Within rev-vdW-DF2, the band of the Si-O stretch of OH bonded to Si (one mode per cell) at the reacting site after the step O-H* + (O)2Hf(NEtMe)2* → (O)3Hf(NEtMe)* + HNEtMe (earlier: Hf(NEtMe)4 binds at O-H and loses NEtMe as HNEtMe, then the grafted group loses NEtMe as HNEtMe to another O-H) on a-SiO2 with 4.1 surface OH sites per nm² (supercell cross-section 1.5 nm²) (remark: not checked against measurements; one small patch, and a learned potential made the glass; the product may have lower forms) is found to have an infrared intensity per cell for polarization perpendicular to the surface of 11 km/mol.